{"compound": "AgInSeS", "space_group": "P3m1", "system": "3 + 3 superlattice", "method": "DFT-PBEsol", "G_Hill [GPa]": 17.63, "Young's modulus E in the Hill approximation [GPa]": 49.19, "Poisson's ratio from the Hill-averaged bulk and shear moduli": 0.395, "longitudinal wave speed cL in a polycrystal [km s⁻¹]": 3.866, "S-wave velocity of the polycrystalline material [km s⁻¹]": 1.611, "Debye temperature ΘD from the average sound velocity [K]": 198.6}
{"compound": "Pd6SeS", "space_group": "Amm2", "system": "1 + 1 superlattice", "method": "PET-MAD-S 1.6 (machine-learned potential)", "G_Hill [GPa]": 29.37, "Young's modulus E in the Hill approximation [GPa]": 80.84, "maximum zone-centre phonon frequency ω_max of the modelled cell [cm-1]": 340.7, "Poisson's ratio from the Hill-averaged bulk and shear moduli": 0.376, "longitudinal wave speed cL in a polycrystal [km s⁻¹]": 3.934, "S-wave velocity of the polycrystalline material [km s⁻¹]": 1.752}
{"compound": "MgZr2In", "space_group": "P4/mmm", "method": "PET-OMAD-S (machine-learned potential)", "G_Hill [GPa]": 34.53, "Young's modulus E in the Hill approximation [GPa]": 90.89, "c11 [GPa]": 104.8, "c12 [GPa]": 66.13, "c13 [GPa]": 71.37, "c33 [GPa]": 115.4}
{"compound": "Hg3ZnSeSTe2", "space_group": "P3m1", "system": "1 + 1 superlattice", "method": "MACE-MPA-0+D3(BJ) (machine-learned potential)", "G_Hill [GPa]": 12.15, "Young's modulus E in the Hill approximation [GPa]": 33.50, "c11 [GPa]": 62.62, "c12 [GPa]": 39.27, "c13 [GPa]": 32.78, "c33 [GPa]": 79.30}
{"compound": "WCo4Cu", "space_group": "F-43m", "method": "EAM (force field)", "G_Hill [GPa]": 71.42, "Young's modulus E in the Hill approximation [GPa]": 189.1, "c11 [GPa]": 253.1, "c12 [GPa]": 142.4, "c44 [GPa]": 84.71, "maximum zone-centre phonon frequency ω_max of the modelled cell [cm-1]": 461.1}
{"compound": "HfTiNb4", "space_group": "Amm2", "system": "1 + 1 superlattice", "method": "PET-OMat-S (machine-learned potential)", "G_Hill [GPa]": 19.56, "Young's modulus E in the Hill approximation [GPa]": 55.87, "maximum zone-centre phonon frequency ω_max of the modelled cell [cm-1]": 210.6, "Poisson's ratio from the Hill-averaged bulk and shear moduli": 0.428, "longitudinal wave speed cL in a polycrystal [km s⁻¹]": 4.212, "S-wave velocity of the polycrystalline material [km s⁻¹]": 1.490}
{"compound": "Fe3Co3Ni2", "space_group": "P2/m", "system": "1 + 1 superlattice", "method": "EAM (force field)", "G_Hill [GPa]": 51.26, "Young's modulus E in the Hill approximation [GPa]": 138.1, "Poisson's ratio from the Hill-averaged bulk and shear moduli": 0.347, "longitudinal wave speed cL in a polycrystal [km s⁻¹]": 5.072, "S-wave velocity of the polycrystalline material [km s⁻¹]": 2.454, "Debye temperature ΘD from the average sound velocity [K]": 366.4}
{"compound": "Ti3V3MoFe", "space_group": "R-3", "system": "2 + 2 superlattice", "method": "MACE-MPA-0 (machine-learned potential)", "remark": "doubtful: it relaxed to a cell whose proportions differ from the given one's by over 8%", "G_Hill [GPa]": 25.46, "Young's modulus E in the Hill approximation [GPa]": 71.23, "Poisson's ratio from the Hill-averaged bulk and shear moduli": 0.399, "longitudinal wave speed cL in a polycrystal [km s⁻¹]": 4.821, "S-wave velocity of the polycrystalline material [km s⁻¹]": 1.978, "Debye temperature ΘD from the average sound velocity [K]": 274.6}
{"compound": "Sn3Pb3SeSTe4", "space_group": "P1", "system": "2 + 2 superlattice", "method": "PET-OMat-S (machine-learned potential)", "G_Hill [GPa]": 14.64, "Young's modulus E in the Hill approximation [GPa]": 38.00, "Poisson's ratio from the Hill-averaged bulk and shear moduli": 0.298, "longitudinal wave speed cL in a polycrystal [km s⁻¹]": 2.730, "S-wave velocity of the polycrystalline material [km s⁻¹]": 1.465, "Debye temperature ΘD from the average sound velocity [K]": 152.7}
{"compound": "AgLaPd2Al2", "space_group": "P-3m1", "method": "SevenNet-l3i5 (machine-learned potential)", "G_Hill [GPa]": 22.61, "Young's modulus E in the Hill approximation [GPa]": 62.94, "c11 [GPa]": 153.1, "c12 [GPa]": 98.20, "c13 [GPa]": 72.50, "c33 [GPa]": 108.1}
{"compound": "SnGeO4", "space_group": "P-421m", "system": "2 + 2 superlattice", "method": "DFT-HSE06", "G_Hill [GPa]": 120.8, "Young's modulus E in the Hill approximation [GPa]": 307.5, "Poisson's ratio from the Hill-averaged bulk and shear moduli": 0.273, "longitudinal wave speed cL in a polycrystal [km s⁻¹]": 7.625, "S-wave velocity of the polycrystalline material [km s⁻¹]": 4.260, "Debye temperature ΘD from the average sound velocity [K]": 642.3}
{"compound": "Cs2SnGeI6", "space_group": "Fm-3m", "system": "1 + 1 superlattice", "method": "PET-OMat-S (machine-learned potential)", "G_Hill [GPa]": 7.36, "Young's modulus E in the Hill approximation [GPa]": 19.35, "Poisson's ratio from the Hill-averaged bulk and shear moduli": 0.314, "longitudinal wave speed cL in a polycrystal [km s⁻¹]": 2.499, "S-wave velocity of the polycrystalline material [km s⁻¹]": 1.301, "Debye temperature ΘD from the average sound velocity [K]": 120.5}
{"compound": "YGaGe", "space_group": "P2/m", "system": "1 + 1 superlattice", "method": "PET-OMAD-S (machine-learned potential)", "G_Hill [GPa]": 39.30, "Young's modulus E in the Hill approximation [GPa]": 99.55, "Poisson's ratio from the Hill-averaged bulk and shear moduli": 0.266, "longitudinal wave speed cL in a polycrystal [km s⁻¹]": 4.515, "S-wave velocity of the polycrystalline material [km s⁻¹]": 2.548, "Debye temperature ΘD from the average sound velocity [K]": 305.1}
{"compound": "Sc3TiNiPt", "space_group": "Pmma", "system": "2 + 2 superlattice", "method": "MACE-MPA-0 (machine-learned potential)", "G_Hill [GPa]": 35.83, "Young's modulus E in the Hill approximation [GPa]": 95.65, "Poisson's ratio from the Hill-averaged bulk and shear moduli": 0.335, "longitudinal wave speed cL in a polycrystal [km s⁻¹]": 4.635, "S-wave velocity of the polycrystalline material [km s⁻¹]": 2.309, "Debye temperature ΘD from the average sound velocity [K]": 294.4}
{"compound": "InGaAs2", "space_group": "P3m1", "system": "2 + 2 superlattice", "method": "MACE-MPA-0+D3(BJ) (machine-learned potential)", "G_Hill [GPa]": 24.88, "Young's modulus E in the Hill approximation [GPa]": 65.48, "Poisson's ratio from the Hill-averaged bulk and shear moduli": 0.316, "Vickers hardness (empirical model) [GPa]": 3.757, "longitudinal wave speed cL in a polycrystal [km s⁻¹]": 4.152, "S-wave velocity of the polycrystalline material [km s⁻¹]": 2.154}
{"compound": "CoPdSi2", "space_group": "P21/m", "system": "1 + 1 superlattice", "method": "MACE-MPA-0 (machine-learned potential)", "G_Hill [GPa]": 67.92, "Young's modulus E in the Hill approximation [GPa]": 179.1, "maximum zone-centre phonon frequency ω_max of the modelled cell [cm-1]": 353.4, "Poisson's ratio from the Hill-averaged bulk and shear moduli": 0.318, "longitudinal wave speed cL in a polycrystal [km s⁻¹]": 6.032, "S-wave velocity of the polycrystalline material [km s⁻¹]": 3.115}